{"formula": "perovskite SrZrO3 with 1 Ta for Zr and 1 N for O in 8 formula units", "case": "lowest arrangement found, stress-free, space group P1", "xc": "LDA", "remark": "not checked against measurements", "calculated bandgap energy [eV]": 2.7}
{"formula": "monoclinic hafnia", "case": "complex of La at the Hf position and W at the Hf position, charge -1, spin 1, about C1 symmetry, nucleus: W with 7 O at 1.97 to 2.21 Å, part of the defect and with the most spin", "xc": "DD-PBE0 on HSE06 geometries", "site spin magnetisation (Voronoi-cell integration) [electrons]": 1.479}
{"formula": "MFM capacitor at V = 0 (film: Pca21 ZrO₂ (001), both electrodes: TiN (111) with Ti termination)", "case": "8 cation planes thick, rock-salt TiN strained to fit the film, abrupt single-domain model, polarization counted from cubic fluorite, with 1/2 N added for each outermost cation at its top interface, polarized toward the top interface, at the interface that the polarization points toward", "xc": "r2SCAN+rVV10", "remark": "not checked against measurements; the film reconstructed here", "Δz_max of the film's O beyond its outermost cations [angstrom]": 1.58}
{"formula": "pristine amorphous InGaZnO₄", "case": "reaction N2H4 → NHNH2* + H* (dissociative adsorption), lateral cell size 1.16 nm²", "xc": "transition-state theory on r2SCAN+rVV10", "remark": "this method missed its lab check on barriers; a lower path may exist; one patch of a glass that a learned potential made", "base-10 log of the elementary-step rate constant, in s⁻¹, from the adsorbed initial state at 100 °C": 1.0, "base-10 log of the elementary-step rate constant, in s⁻¹, from the adsorbed initial state at 200 °C": 3.6, "base-10 log of the elementary-step rate constant, in s⁻¹, from the adsorbed initial state at 300 °C": 5.2, "base-10 log of the elementary-step rate constant, in s⁻¹, from the adsorbed initial state at 400 °C": 6.4}
{"formula": "α-cristobalite SiO2(101) with 4.9 single silanols per nm²", "case": "reaction O-Sb(OEt)2* + H → O-Sb(OEt)* + EtOH (ligand's removal by a hydrogen atom; following O-H* + Sb(OEt)3 → O-Sb(OEt)2* + EtOH; the grafted Sb is bonded to one O of the surface), 1.63 nm² cell", "xc": "transition-state theory on HSE06-D3(BJ)//r2SCAN+rVV10", "remark": "not checked against measurements; a lower path may exist", "log10(rate/s⁻¹) per free site from the gas at 1 Torr, 100 °C": -3.0, "log10(rate/s⁻¹) per free site from the gas at 1 Torr, 200 °C": -1.4, "log10(rate/s⁻¹) per free site from the gas at 1 Torr, 300 °C": -0.3, "log10(rate/s⁻¹) per free site from the gas at 1 Torr, 400 °C": 0.5}
{"formula": "PtAl", "sg": "P213", "case": "free-standing 4.88 nm thick (100) film, 40 atomic layers, both faces Al/Pt-terminated and cut 0.92 Å above the next Al/Pt layer, 300 K, current along the more conductive in-plane <100> axis", "xc": "RPBE on rescaled r2SCAN geometries", "remark": "not checked against measurements", "ballistic conductance per unit width [G₀/nm]": 11.3, "ballistic electrical conductance divided by cross-section area [×10¹⁵ S/m²]": 0.177, "ballistic conductance per unit area normalised by its bulk value": 0.764, "ratio of electrical conductivity to that of the bulk for a common constant relaxation time": 0.695}
{"formula": "alpha-aluminum oxide", "case": "complex of Hf at the Al position and an O self-interstitial, minimum-energy configuration at every charge state", "xc": "HSE06", "remark": "the supercell may bias an open shell's anisotropy; not checked against measurements", "rate of change of the formation energy with equibiaxial tensile strain in (001), charge +2, Fermi level at the top of the valence band [meV/%]": -406, "dE_f/dε for uniaxial stress ∥ [100] (ε > 0 in tension, q = +2, EF = E_VBM, min. over orientations) [meV/%]": -170, "upper limit over orientations of the formation energy vs. tensile strain slope, uniaxial stress along [100], charge +2, Fermi energy at the valence band edge [meV/%]": -122}
{"formula": "the gas-phase oxidative addition Pt(CH3)2(cod) + SiH2Cl2 → Pt(SiH2Cl)(CH3)2(cod)Cl", "case": "cod: 1,5-cyclooctadiene", "xc": "ωB97X-D3(BJ)", "Hirshfeld charge on Pt in the product [e]": 0.40}
{"formula": "(101̄0) face of GaN whose topmost Ga atoms each carry one NH₂ and whose topmost N atoms each carry one H", "case": "band of the Si-N stretch of NH bonded to Ga and Si (mixed with the skeletal bend at Si bonded to three C and N; one mode per cell) at the reacting site after the step N-H* + SiMe3(NMe2) → N-SiMe3* + HNMe2, A_cell = 1.0 nm²", "xc": "PBEsol", "remark": "not checked against measurements; another conformer than in r2SCAN+rVV10; the product may have lower forms; rough, from few k-points", "infrared intensity per cell, sum of the two in-plane polarizations [km/mol]": 110}
{"formula": "gas-phase dissociative ionization e⁻ + Nb(O)Et3 → NbEt3 + O⁺ + 2 e⁻", "xc": "PBE0-D3(BJ)//ωB97X-D3(BJ)", "remark": "not checked against measurements", "thermochemical reaction threshold ΔE(0 K) [eV]": 21.45}
{"formula": "the gas-phase ligand exchange Rh(CH3)3F3 + Al(CH3)3 → Rh(CH3)4F2 + Al(CH3)2F", "xc": "PBE0-D3(BJ)//ωB97X-D3(BJ)", "remark": "not checked against measurements; a species has a lower, rearranged form", "molar reaction enthalpy ΔrH at T = 298 K [kJ/mol]": -175.1}
{"formula": "3C-SiC", "sg": "F-43m", "case": "Mg on Si's site, 3C polytype, charge 0, spin 1, about C3v symmetry, nucleus: Si with 4 C at 1.89 Å, 3.43 Å from the atom with the most spin, mean of 3 alike", "xc": "HSE06", "remark": "the isotropic part lacks core polarization", "²⁹Si Fermi contact term [MHz]": 1.91, "²⁹Si anisotropic hyperfine parameter b (with A∥ = a + 2b) [MHz]": -0.14}